Computed values

HSE06 hybrid DFT run on near-interface oxygen vacancy in a-La₂O₃/a-HfO₂, a-La₂O₃ side, 5.8 Å from interface 2, site with 4 La nearest neighbors (remark: one site in one model; this method missed its lab check) finished: 139La isotropic hyperfine interaction at the main spin-bearing atom, charge state +1 = 351.1 MHz